First-principles data

Cd2SeTe(11-20) surface (P3m1, No. 156), thickness t = 6.8 Å; LDA; surface energy σ 0.4 J/m^2
NiAl5 (Cmmm), (100) surface, 7.8 Å film; EAM (force field); surface energy σ 1.1 J/m^2
In2NP(11-20) surface (P3m1, No. 156), thickness t = 3.9 Å; PET-OMAD-S (machine-learned potential); surface energy σ 0.5 J/m^2
zinc tungstate (ZnWO4) (P2/c, No. 13), (010) surface plane, thickness t = 17.5 Å; PBE; surface energy σ 0.2 J/m^2
PtBi2 (I4/mmm), (100) surface, 8.5 Å film; PET-MAD-S 1.6 (machine-learned potential); surface energy σ 0.5 J/m^2
θ-Al2Cu(101) surface (I4/mcm, No. 140), thickness t = 5.6 Å; PBEsol; surface energy σ 1.3 J/m^2
InGaAl2N4(11-20) surface (P3m1, No. 156), thickness t = 4.9 Å; MACE-MPA-0 (machine-learned potential); surface energy σ 1.6 J/m^2
Al2NP(11-20) surface (P3m1, No. 156), thickness t = 7.0 Å; revPBE (remark: doubtful: it includes the strain energy of another functional's geometry); surface energy σ 0.3 J/m^2
Ag (Fm-3m), (110) surface, 13.2 Å film; SCC-DFTB (tight binding); surface energy σ 1.2 J/m^2 [expt.: Ag (Fm-3m): mean surface energy 1.1 J/m² (solid-vapour, at the melting point)]
In4GaSb5 (I-4m2), (100) surface, 9.3 Å film; optB88-vdW (remark: doubtful: it includes the strain energy of another functional's geometry); surface energy σ 0.5 J/m^2
cobalt diarsenide (CoAs2) (P2_1/c, No. 14), (001) surface plane, thickness t = 5.3 Å; PET-OMat-S (machine-learned potential); surface energy σ 0.8 J/m^2
Zn5S2Se2Te(11-20) surface (R3m, No. 160), thickness t = 4.0 Å; PBE (remark: doubtful: it includes the strain energy of another functional's geometry); surface energy σ 0.3 J/m^2
PdP2 (C2/c), (100) surface, 5.9 Å film; PET-OMAD-S+D3(BJ) (machine-learned potential); surface energy σ 1.4 J/m^2
BiSb (P2/c), (001) surface, 6.4 Å film; PET-MAD-S 1.6 (machine-learned potential); surface energy σ 0.2 J/m^2
AuCuSn8(010) surface (C222, No. 21), thickness t = 5.8 Å; r2SCAN (remark: doubtful: it includes the strain energy of another functional's geometry); surface energy σ 0.3 J/m^2
CaCu2ZrSn2(11-20) surface (R3m, No. 160), thickness t = 9.0 Å; MACE-MPA-0 (machine-learned potential); surface energy σ 1.1 J/m^2
GaAlN2(11-20) surface (R-3m, No. 166), thickness t = 7.3 Å; LDA (remark: doubtful: it includes the strain energy of another functional's geometry); surface energy σ 2.8 J/m^2
KLiZnS2(100) surface (I-4m2, No. 119), thickness t = 3.9 Å; MS2 (remark: doubtful: it includes the strain energy of another functional's geometry); surface energy σ 0.4 J/m^2
SnSi4C3Ge2(11-20) surface (P3m1, No. 156), thickness t = 5.2 Å; PBE+D3(BJ) (remark: doubtful: it includes the strain energy of another functional's geometry); surface energy σ 1.1 J/m^2
A-gadolinia(0001) surface, thickness t = 5.8 Å; r2SCAN+rVV10 (remark: doubtful: it includes the strain energy of another functional's geometry); surface energy σ 1.1 J/m^2
titanium nitride (TiN), (110) surface plane, thickness t = 7.5 Å; PET-OMat-S (machine-learned potential); surface energy σ 2.7 J/m^2
MgIn2 (C2/m), (010) surface, 10.8 Å film; PET-OMat-S (machine-learned potential); surface energy σ 0.5 J/m^2
Cd2Zn3Se2Te3(11-20) surface (R3m, No. 160), thickness t = 6.6 Å; MACE-MPA-0 (machine-learned potential); surface energy σ 0.2 J/m^2
RbAuS(100) surface (Cmcm, No. 63), thickness t = 6.6 Å; PBEsol; surface energy σ 0.2 J/m^2
CaCo2As2(101) surface (I4/mmm, No. 139), thickness t = 3.7 Å; MACE-MPA-0 (machine-learned potential); surface energy σ 1.0 J/m^2
θ-tantalum nitride(11-20) surface (P-6m2, No. 187), thickness t = 4.4 Å; PBEsol; surface energy σ 3.5 J/m^2
BeZnSnGeP4(100) surface (I-4, No. 82), thickness t = 5.4 Å; r2SCAN (remark: doubtful: it includes the strain energy of another functional's geometry); surface energy σ 1.1 J/m^2
MgScPtSi (P63mc), (10-10) surface, 7.5 Å film; PBEsol; surface energy σ 1.6 J/m^2
2H-zinc selenide(10-10) surface, thickness t = 14.0 Å; Stillinger-Weber (force field); surface energy σ 0.8 J/m^2 [expt.: ZnSe (F-43m): surface energy 0.6 J/m² ((110) face, fracture energy, fracture experiments)]
TaWMo (Fmm2), (100) surface, 4.8 Å film; EAM (force field); surface energy σ 2.6 J/m^2
rutile germania(100) surface, thickness t = 13.3 Å; PBEsol; surface energy σ 1.1 J/m^2
TaW(010) surface (Cmmm, No. 65), thickness t = 4.6 Å; PET-OMAD-S (machine-learned potential); surface energy σ 2.9 J/m^2